We ran DFT-PBEsol on BaSrPt2Ga2 [P-3m1] and found that its average volume per atom is 24.4 Å3/atom.

We ran r2SCAN+D4 on SrAu2AgZn2 [P-3m1] and found that its average volume per atom is 20.4 Å3/atom.